Simulation summary

When Ga2GeMg [P4/mmm, no. 123] is calculated with PBEsol+D3(BJ), the E_f is -0.10 eV per atom.
When Pd2P4S5O7 [P1] is calculated with r²SCAN (remark: doubtful), the electron band mass is 3.05 m₀.
When Cl6IrK2Li [I4/m, no. 87] (at the lattice parameters of Rb2LiIrCl6) is calculated with HSE06 (remark: without LO-TO splitting), the highest optical phonon frequency at Γ is 327 cm⁻¹.
We ran BEEF-vdW on AgCuTi [I4mm, no. 107] (at the lattice parameters of ZrAgCu) and found that its magnetization M is 0.21 μB/atom.
When B1 cesium fluoride (under biaxial strain of +2.25% in the (001) plane) is calculated with WC, the electron band mass is 0.41 m₀.
When CrMoNi8 [P4/m, no. 83] is calculated with BEEF-vdW, the calculated energy band gap is 0.00 eV.
When Ga2Al3As5 [Cm] (at 2 GPa) is calculated with GFN1-xTB (tight binding), the atomic volume is 21.9 Å³/atom.
We ran PBEsol on AgCu2Ru3 [P4/mmm, no. 123] and found that its calculated energy band gap is 0.00 eV.
We ran r²SCAN+D3(BJ) on In2N2Zr [R-3m, no. 166] and found that its atomic volume is 17.4 Å³/atom.
When KLaRbSbSe4 [P2/m, no. 10] is calculated with MS-B86bl, the atomic volume is 33.1 Å³/atom.
We ran BLYP on AgBaGeZn2 [I4mm, no. 107] (at the lattice parameters of BaMg2AgGe) and found that its density of states N(E) averaged over approximately EF ± 0.2 eV is 0.444 states/eV per atom.
We ran r²SCANh on ordered Sn0.25Si0.75 [P3m1, no. 156] (under uniaxial strain of -1% in the [0001] direction) and found that its calculated energy band gap is 0.60 eV.
When Lu3ScS4F4 [I4mm] is calculated with PBE0+SOC, the atomic volume is 15.0 Å³/atom.
When Ru2RhNi [P2/m] is calculated with r²SCAN+rVV10, the atomic volume is 12.8 Å³/atom.
When Al2CuRh2 [P3m1, no. 156] is calculated with PET-OMat-S (machine-learned potential), the atomic volume is 15.2 Å³/atom.
When LuO7ScSi2 [C2, no. 5] is calculated with HSE06+BSE (remark: doubtful), the ground-state direct-exciton binding energy is 1.263 eV, the excitation energy of the lowest-lying bright excitonic state is 5.566 eV and the refractive index n at 589 nm with electron-hole interaction is 1.869.